Calculated properties

HSE06 hybrid DFT run on SnSi4 (tin silicide) (Cm, monoclinic), substitutional aluminum on the tin site (Al_Sn) (site 2 of 2), site fraction 1/6 (remark: doubtful) finished: net spin magnetic moment per cell = 0.000 μB, maximum atom-resolved spin moment = 0.000 μB
r²SCAN+D3(BJ) run on HfTi2VO8 (hafnium titanium vanadium oxide) (Pm, monoclinic), neutral oxygen vacancy defect (Va_O) (site 4 of 8), simulation box of 24 atoms finished: net spin magnetic moment per cell = 4 μB, maximum atom-resolved spin moment = 1.315 μB
GGA-PBEsol run on Al2Ga2AsPSb2 (Pm, monoclinic), neutral antimony vacancy defect (Vac_Sb) (site 2 of 2), simulation box of 32 atoms (remark: doubtful) finished: net spin magnetic moment per cell = 0.121 μB, maximum atom-resolved spin moment = 0.022 μB
LAK run on MnSe2O6 (P21/c), Sb substituting for Se, 12.5% Sb finished: net spin magnetic moment per cell = 11 μB, maximum atom-resolved spin moment = 2.897 μB
revPBE run on cubic SrTiO3 (Pm-3m), N substituting for O, 4.17% N finished: net spin magnetic moment per cell = 1 μB, maximum atom-resolved spin moment = 0.616 μB
AM05 run on HfNiGe (hafnium nickel germanide) (I-4m2, tetragonal), neutral hafnium vacancy defect (Vac_Hf), (001) biaxial strain ε = +2% (indexed on the ordered crystal's axes), 24 atoms per cell (remark: doubtful) finished: net spin magnetic moment per cell = 0.424 μB, maximum atom-resolved spin moment = 0.064 μB
GGA-PBE run on Y2GeSiO7 (Cm, monoclinic), substitutional nitrogen on the oxygen site (N_O) (site 5 of 5), site fraction 1/21 finished: net spin magnetic moment per cell = 1 μB
PBE+D3(BJ) run on Ge4N4OS (Cm, monoclinic), neutral nitrogen vacancy defect (Vac_N) (site 2 of 2), simulation box of 30 atoms finished: net spin magnetic moment per cell = 1 μB, maximum atom-resolved spin moment = 0.331 μB
DFT-LDA run on demicheleite-(Cl) (BiSCl), neutral chlorine vacancy defect (Vac_Cl), simulation box of 24 atoms (remark: doubtful) finished: net spin magnetic moment per cell = 0.203 μB, maximum atom-resolved spin moment = 0.043 μB
GGA-PBE run on Ba2LaTaO6 (barium lanthanum tantalum oxide) (R-3, rhombohedral), substitutional nitrogen on the oxygen site (N_O), x_N = 8.33% finished: net spin magnetic moment per cell = 1 μB, maximum atom-resolved spin moment = 0.592 μB
mBJ run on wurtzite CdS (P6_3mc, hexagonal), neutral interstitial cadmium (Cd_i), simulation box of 36 atoms (remark: doubtful) finished: net spin magnetic moment per cell = 0.000 μB
GGA-PBE run on Bi2Sb2SeTe5, neutral tellurium vacancy defect (Vac_Te) (site 3 of 5) in a sheet, simulation box of 20 atoms (remark: doubtful) finished: net spin magnetic moment per cell = 0.000 μB
r²SCAN+rVV10 run on MnS (Cmc21), As substituting for S, 1 in 16 finished: net spin magnetic moment per cell = 1 μB, maximum atom-resolved spin moment = 4.083 μB
GGA-PBE run on Li2NbSbO6 (R-3, rhombohedral), neutral antimony vacancy defect (Vac_Sb), simulation box of 40 atoms (remark: doubtful: the moment doesn't fit the electron count, so bands are partly filled on this k-mesh) finished: net spin magnetic moment per cell = 3.975 μB, maximum atom-resolved spin moment = 0.849 μB
GGA-PBE run on CdAl2O4 (cadmium aluminum oxide) (I4_1/amd, tetragonal), substitutional copper on the cadmium site (Cu_Cd), site fraction 1/4 finished: net spin magnetic moment per cell = 1 μB, maximum atom-resolved spin moment = 0.607 μB
rSCAN run on C, phosphorus at a substitutional site (P_C) in a sheet, x_P = 3.12% finished: net spin magnetic moment per cell = 1 μB, maximum atom-resolved spin moment = 0.071 μB
HSE03 run on InAl2As2Sb (Imm2), Pb substituting for Al (next to 4 As), 1 in 10 (remark: doubtful) finished: net spin magnetic moment per cell = 1 μB
GGA-PBEsol run on Sc5Al3N8 (scandium aluminum nitride) (Cmm2, orthorhombic), neutral aluminum vacancy defect (Vac_Al) (site 1 of 2), simulation box of 32 atoms (remark: doubtful: the moment doesn't fit the electron count, so bands are partly filled on this k-mesh) finished: net spin magnetic moment per cell = 0.676 μB, maximum atom-resolved spin moment = 0.076 μB
DFT-LDA run on Ga3AlAs2P2 (P1), Pb substituting for Ga (site 3 of 3), 1 in 12 (remark: doubtful: the moment doesn't fit the electron count, so bands are partly filled on this k-mesh) finished: net spin magnetic moment per cell = 0.543 μB, maximum atom-resolved spin moment = 0.108 μB
GGA-PBEsol run on cristobalite-type BPO4 (I-4), neutral P vacancy, 30-atom cell finished: net spin magnetic moment per cell = 1 μB, maximum atom-resolved spin moment = 0.194 μB
GGA-PBEsol run on YScInN3 (yttrium scandium indium nitride) (P3m1, trigonal), substitutional lead on the indium site (Pb_In), site fraction 1/4 (remark: doubtful: the moment doesn't fit the electron count, so bands are partly filled on this k-mesh) finished: net spin magnetic moment per cell = 0.524 μB, maximum atom-resolved spin moment = 0.114 μB
r2SCAN meta-GGA run on ferroelectric LiTaO3 (R3c), W substituting for Ta, 1 in 8 (remark: doubtful) finished: net spin magnetic moment per cell = 0.333 μB, maximum atom-resolved spin moment = 0.248 μB
PW91 run on AlN (aluminum nitride), substitutional oxygen on the nitrogen site (O_N), site fraction 1/18 (remark: doubtful) finished: net spin magnetic moment per cell = 0.480 μB, maximum atom-resolved spin moment = 0.045 μB
GGA-PBEsol run on calcite CaCO3, neutral lithium at an interstitial site (Li_i), simulation box of 40 atoms finished: net spin magnetic moment per cell = 1 μB, maximum atom-resolved spin moment = 0.190 μB
GGA-PBE run on Sc5InN6 (scandium indium nitride) (Cmmm, orthorhombic), substitutional manganese on the scandium site (Mn_Sc) (site 1 of 3), site fraction 1/10 (remark: doubtful: the moment doesn't fit the electron count, so bands are partly filled on this k-mesh) finished: net spin magnetic moment per cell = 3.556 μB, maximum atom-resolved spin moment = 3.272 μB
GGA-PBE run on Li2TaNbO6 (lithium tantalum niobium oxide) (R3, rhombohedral), neutral fluorine at an interstitial site (F_i), simulation box of 40 atoms finished: net spin magnetic moment per cell = 1 μB, maximum atom-resolved spin moment = 0.150 μB
GGA-PBE run on CdAs2O6 (P-31m, trigonal), neutral arsenic vacancy defect (Vac_As), simulation box of 27 atoms finished: net spin magnetic moment per cell = 5 μB, maximum atom-resolved spin moment = 0.695 μB
r2SCAN meta-GGA run on YNbO4 (yttrium niobium oxide) (P2/c, monoclinic), substitutional molybdenum on the niobium site (Mo_Nb), site fraction 1/4 finished: net spin magnetic moment per cell = 1 μB, maximum atom-resolved spin moment = 0.802 μB
PBE+D3(BJ) run on CdSeO3 (Pnma), Sb substituting for Se, 12.5% Sb finished: net spin magnetic moment per cell = 1 μB, maximum atom-resolved spin moment = 0.417 μB
revPBE+D3(BJ) run on In6Ga2Se5S3 (Pm, monoclinic), substitutional bromine on the selenium site (Br_Se) (site 1 of 5), x_Br = 10% (remark: doubtful: the moment doesn't fit the electron count, so bands are partly filled on this k-mesh) finished: net spin magnetic moment per cell = 0.556 μB, maximum atom-resolved spin moment = 0.154 μB
GGA-PBE run on zinc-blende CdSe (F-43m), Ag substituting for Cd, 1 in 16 (remark: doubtful) finished: net spin magnetic moment per cell = 0.137 μB, maximum atom-resolved spin moment = 0.016 μB
GGA-PBE run on ScInSi2O7 (C2, monoclinic), substitutional antimony on the silicon site (Sb_Si), site fraction 1/6 finished: net spin magnetic moment per cell = 0.999 μB, maximum atom-resolved spin moment = 0.274 μB